DFT results

| Crystal | Case | Theory | Remark | Shortest O–Zr bond [Å] | Longest O–Zr bond length [Å] | d(O–Si_ads) [Å] |
|---|---|---|---|---|---|---|
| hydroxylated monoclinic ZrO2(-111), with 4.5 bridging OH per nm² | surface O atom (bonded to 3 Zr, and to Si of the adsorbate; 0.7 Å below the adsorbate-free surface's top heavy atom) beside reacted Si(nPr)Cl3 (split into C3H7Cl2Si (on O and Zr) and Cl (on Zr)), coverage 0.75 per nm² | r2SCAN+rVV10 | other products may be lower | 2.34 | 2.43 | 1.74 |